compound & space group & case & method & remark & result \\
\hline
rhombohedral Cu3TaTe3Se & No. 160 & (10-10) in-plane biaxial strain of +1.2% & DFT-PBEsol & doubtful & shortest Cu–neighbor distance in the first coordination shell 2.424 Å; perpendicular strain ε⊥ along the (10-10) normal -0.710 % \\
monoclinic CuInCl4 & No. 10 & - & PBE+D3(BJ) & - & shortest Cu–neighbor distance in the first coordination shell 2.518 Å; first-shell Cu bond distance (max.) 2.606 Å \\
monoclinic PtCu2 & No. 12 & - & DFT-PBE & - & shortest Cu–neighbor distance in the first coordination shell 2.549 Å; first-shell Cu bond distance (max.) 2.767 Å \\
monoclinic TaCu & No. 12 & - & DFT-PBE & - & shortest Cu–neighbor distance in the first coordination shell 2.379 Å; first-shell Cu bond distance (max.) 3.227 Å \\
monoclinic InCu7O4 & No. 12 & - & DFT-r2SCAN & - & shortest Cu–neighbor distance in the first coordination shell 1.820 Å; first-shell Cu bond distance (max.) 1.852 Å \\